Computed values

TiMo3Se6Te2 in Cm, no. 8; r²SCAN+D3(BJ); density 6.667 g/cm³; mean distance to the nearest neighbour 2.554 Å; lattice constant a 27.49 Å; lattice constant b 3.342 Å; lattice constant c 5.904 Å; β of the conventional cell 102.1 °
LiAlC4N4 in P-43m, no. 215; PET-OMAD-S+D3(BJ) (machine-learned potential) (remark: without LO-TO splitting); highest zone-center phonon 2256 cm-1